{"formula": "α-cristobalite SiO2(101) slab terminated by 4.9 single Si–OH groups per nm² of surface", "case": "etch step (*O)3SiH + HCl(g) → (*O)3SiCl + H2(g) (HCl replacing H), 1.63 nm² slab model", "xc": "rev-vdW-DF2//r2SCAN+rVV10", "remark": "r2SCAN+rVV10 missed its lab check on barriers", "activation barrier (from the adsorbed state) [eV]": 1.73, "transition-state energy (relative to the separated reactants) [eV]": 1.26, "reverse barrier (from the adsorbed products) [eV]": 2.20}
{"formula": "Si(110), with one H on each top Si atom", "case": "etch step (*Si)(*SiH)SiF2 + HF(g) + NH3(g) → (*SiH)SiF3 + *SiH + NH3(g) (HF breaking the Si-Si back bond, with NH3 as the proton's relay; once the site has reacted with 1 HF), 1.25 nm² cell", "xc": "HSE06-D3(BJ)//r2SCAN+rVV10", "remark": "r2SCAN+rVV10 missed its lab check on barriers", "activation barrier (from an intermediate) [eV]": 0.13, "transition-state energy (relative to the separated reactants) [eV]": -0.78, "reverse barrier (from the adsorbed products) [eV]": 1.24, "overall barrier (largest rise from any state to a later one, desorption included) [eV]": 0.27}